Simulation summary

Crystal & Space group & System & Theory & Result \\
\hline
Zn3STe2 & P3m1 & +1% uniaxial strain along [1-100], other dimensions held & DFT (r2SCAN) & m$_e$* 0.17 m_e \\
SrSi6 & P4/mmm & - & DFT-PBEsol & ΔE$_f$ 0.15 eV atom⁻¹ \\